rVV10 gives ZrRu (space group Cmcm) a DOS within ~0.4 eV of E_F of 0.601 states/eV per atom.

vdW-DF3-opt1 gives rhombohedral Zr2Ir3In2 (space group R-3m) a DOS within ~0.4 eV of E_F of 0.375 states/eV per atom.

rev-vdW-DF2 predicts that the Cd_Au defect (6-fold site) in monoclinic Au3Sb2 (space group P21/c) (sublattice concentration 1/18) has a DOS within ~0.4 eV of E_F of 0.338 states/eV per atom.

DFT-r2SCAN predicts that the neutral V_Si defect in tetragonal Y2Pd5Si2 (space group P4/mmm) (36-atom simulation cell) has a DOS within ~0.4 eV of E_F of 0.354 states/eV per atom.

DFT-PBEsol predicts that a neutral La interstitial in LaYGa2Al2 (space group P-3m1) (24-atom cell) has a DOS within ~0.4 eV of E_F of 0.439 states/eV per atom.

optB88-vdW predicts that the Au_Al defect (site 5 of 5) in tetragonal titanium trialuminide (space group I4/mmm) (dopant: Au, 2.08%) has a DOS within ~0.4 eV of E_F of 0.416 states/eV per atom.

SOGGA gives rhombohedral Ga5N4As (space group R3m) a DOS within ~0.4 eV of E_F of 0.115 states/eV per atom.

DFT-PBEsol predicts that the neutral Pu_i defect in rhombohedral PuO (space group R-3m) (28-atom simulation cell) (remark: doubtful) has a DOS within ~0.4 eV of E_F of 1.923 states/eV per atom and a spin polarisation in the vicinity of the Fermi level of 6.57 %.

BEEF-vdW gives the Pt_Cu defect in cubic copper(III) fluoride (space group Im-3) (sublattice concentration 1/8) a DOS within ~0.4 eV of E_F of 0.620 states/eV per atom.

DFT-PBEsol predicts that the Cu_Ru defect (site 1 of 4) in trigonal Ru4Ir5Co3 (space group P3m1) (dopant: Cu, 8.33%) has a DOS within ~0.4 eV of E_F of 1.086 states/eV per atom, a spin polarisation in the vicinity of the Fermi level of -0.97 %, a cell spin magnetic moment of 12.38 μ_B and a largest local spin magnetic moment μ_spin of 1.423 μ_B.

DFT-HSE06 predicts that cubic V7Co (space group Im-3m) has a DOS within ~0.4 eV of E_F of 0.914 states/eV per atom.

r²SCAN+SOC predicts that Cd substituting for Au in CaAu2In (space group Fm-3m) (1 in 16) has a DOS within ~0.4 eV of E_F of 0.356 states/eV per atom.

DFT-r2SCAN gives the Bi_Nb defect in rhombohedral TaNbCN (space group R-3m) (sublattice concentration 1/8) a DOS within ~0.4 eV of E_F of 0.286 states/eV per atom.

TM gives Ca substituting for Mg (next to 4 Pt and 4 Rh) in Mg3RhPt2 (space group P-3m1) (1 in 24) a DOS within ~0.4 eV of E_F of 0.252 states/eV per atom.

r²SCAN+rVV10 predicts that the neutral Nb_Ta defect (site 3 of 3) in trigonal TiTa3Nb2C3 (space group P3m1) (36-atom simulation cell) has a DOS within ~0.4 eV of E_F of 0.458 states/eV per atom.

TM predicts that AlB2-type magnesium diboride has a DOS within ~0.4 eV of E_F of 0.227 states/eV per atom.